Computed values

clean Mo(110), surface Mo atom (bonded to H and 10 Mo; level with the adsorbate-free surface's top heavy atom; one of 2 alike) beside reacted SiH2(NHtBu)2 (split into C8H21N2Si (on Mo) and H (on Mo)), coverage 0.65 per nm²
functional: RPBE ΔSCF on r2SCAN+rVV10 geometries
remark: its lab check passed, but had no case like this; other products may be lower
BE(Mo 3d5/2) relative to the Fermi edge with single-line experimental calibration: 227.70 eV
Mo 3d5/2 relative binding energy (substrate line set to zero): -0.19 eV